Calculated properties

[r2SCAN+rVV10] (10-10) face of AlN whose topmost Al atoms each carry one NH2 and whose topmost N atoms each carry one H, band of the C-H stretch of CH3 bonded to N (the 3rd highest in wavenumber of 3 such; 2 modes per cell) at the reacting site after the step N-H* + Hf(NEtMe)4 → N-Hf(NEtMe)3* + HNEtMe, 0.9 nm² cell (remark: not checked against measurements; noisy force constants; the product may have lower forms): IR intensity per cell with the field normal to the surface = 2.6 km/mol
[rev-vdW-DF2] bare (0001) surface of β-Si3N4, band of the rock of CH3 bonded to N (mixed with the rock of CH3 bonded to C; the 3rd highest in wavenumber of 3 such; 3 modes per cell) at the reacting site after the step Hf(NEtMe)4 → Hf(NEtMe)3* + NEtMe*, 1.5 nm² cell (remark: not checked against measurements; the product may have lower forms): IR intensity per cell with the field normal to the surface = 1.7 km/mol
[PBEsol] otherwise clean Si(001)-2×1, band of the bend of SiH bonded to three Si (2 modes per cell) at the reacting site before the step H* + H* → H2(g) (at neighbouring atoms of two dimers in one row (Si-H and Ge-H)), 2.4 nm² cell (remark: not checked against measurements): IR intensity per cell with the field normal to the surface = 0.0 km/mol
[r2SCAN+rVV10] NH2-terminated α-cristobalite SiO2(101) (4.9 NH2/nm²), band of the torsion of CH3 bonded to N (one mode per cell) at the reacting site after the step N-H* + Hf(NEtMe)4 → N-Hf(NEtMe)3* + HNEtMe, 1.6 nm² cell (remark: not checked against measurements; one of several forms of this termination; the product may have lower forms): IR intensity per cell with the field normal to the surface = 1.9 km/mol